First-principles data

With RPBE//rev-vdW-DF2, we obtain for H loss from cyclo[CH(CH2CH3)CH2CH2CH2CH2CH2]* to the surface, giving cyclo[C(CH2CH3)CH2CH2CH2CH2CH2]* + H*, on Ru(10-15) an apparent activation energy relative to the gas-phase reactant of 1.31 eV.
With RPBE//rev-vdW-DF2, we obtain for Rh(CH2CHCH2)3* dissociation to Rh(CH2CHCH2)2(CH2CHCH)* + H* on H/Rh(111) with an initial coverage of 5.1 H atoms/nm² (1.57 nm² surface supercell) (remark: any barrier to entering the layer is left out) an apparent activation energy relative to the gas-phase reactant of 1.10 eV.
Calculations on BH2N(C(CH3)(NCH(CH3)2))(CH(CH3)2)* → BHN(C(CH3)(NCH(CH3)2))(CH(CH3)2)* + H* on Co(0001) with RPBE//rev-vdW-DF2 yield an apparent activation energy relative to the gas-phase reactant of 0.99 eV.
With rev-vdW-DF2, we obtain for the decomposition of chemisorbed or physisorbed AlH2I to surface-bound AlHI and H on Al/Rh-terminated RhAl(110) (remark: this method missed its lab check) an apparent activation energy relative to the gas-phase reactant of -3.20 eV.